[r2SCAN meta-GGA] hexagonal CCsFHgO₃ in P6̄: net magnetic moment μ = 0.0 μ_B/atom
[G₀W₀@r2SCAN] orthorhombic As₃LiSi₂ in Cmc2₁: min. E_g^dir (G0W0, r2SCAN start) = 2.26 eV, G₀W₀/r²SCAN gap difference E_g(direct) − E_g(fundamental) = 0.32 eV